| compound | system | method | remark | infrared intensity (per cell, field normal to the surface) [km/mol] |
|---|---|---|---|---|
| α-cristobalite SiO2(101) with 4.9 single silanols per nm² | band of the antisymmetric B-O stretch of OH bonded to B (one mode per cell) at the reacting site before the step B-O-H* + HfCl4 → B-O-HfCl3* + HCl (earlier: BCl3 binds at O-H and loses Cl as HCl, then H2O replaces the grafted group's Cl with OH, releasing HCl (twice)), 1.6 nm² cell | r²SCAN+rVV10 | not checked against measurements | 9.9 |